DFT results

r2SCAN-D4/SMD//B3LYP-D4 with 12 explicit outer waters run on aqueous equilibrium [NbO(O2)2(H2O)2]⁻ ⇌ [NbO(O2)2(OH)]²⁻ + H2O + H⁺, ligand, in any protonation state: peroxide (remark: the same calculation in ωB97M-V/SMD missed its lab check; the method's mean absolute error on like measurements is 2.6 log units) finished: acidity constant pK_a at 25 °C = 3.7
r2SCAN-D4/SMD//B3LYP-D4 with no outer waters and a literature proton hydration energy run on [ReO2(O2)(OH)(H2O)] = [ReO3(O2)]⁻ + H2O + H⁺ in water, ligand, in any protonation state: peroxide (remark: the same calculation in ωB97M-V/SMD missed its lab check; the method's mean absolute error on like measurements is 4.0 log units) finished: acidity constant pK_a at 25 °C = -7.6
ωB97M-V/SMD//B3LYP-D4 with 12 explicit outer waters run on ionization equilibrium [Mn(OH)2(H2O)4]⁺ ⇌ H⁺ + [Mn(OH)3(H2O)3] in aqueous media (remark: this method missed its lab check; the method's mean absolute error on like measurements is 1.6 log units) finished: acidity constant pK_a at 25 °C = 5.7, standard reaction Gibbs energy at 25 °C = 32.7 kJ/mol
ωB97M-V/SMD//B3LYP-D4 with 12 explicit outer waters run on the aqueous equilibrium [Cu(C3H4N2)(H2O)4]²⁺ ⇌ [Cu(C3H4N2)(OH)(H2O)3]⁺ + H⁺, ligand, in any protonation state: imidazole (remark: this method missed its lab check; the method's mean absolute error on like measurements is 1.6 log units) finished: acidity constant pK_a at 25 °C = 6.2, standard reaction Gibbs energy at 25 °C = 35.1 kJ/mol